Computed values

DFT-HSE06 gives a neutral C vacancy (next to 3 Hf and 3 Mo) in Ti2Hf2MoC5 (R-3m) (40-atom cell, from the pure elements) (remark: doubtful: it includes the strain energy of another functional's geometry) an energy of formation of 0.00 eV.
DFT-HSE06 gives an Al4NiRh5(110) slab (P4/mmm, no. 123) (4.2 Å film) (remark: doubtful: it includes the strain energy of another functional's geometry) an E_surf of 2.16 J m-2.